film of SnS(100) on InS(010); r²SCAN+rVV10; work of separation 0.625 J/m²; shortest distance across 2.52 Å; interface dipole -1.73 eV
film of GeSe(100) on Th3N4(0001); r²SCAN+rVV10; work of separation 0.735 J/m²; shortest distance across 1.91 Å; interface dipole 0.605 eV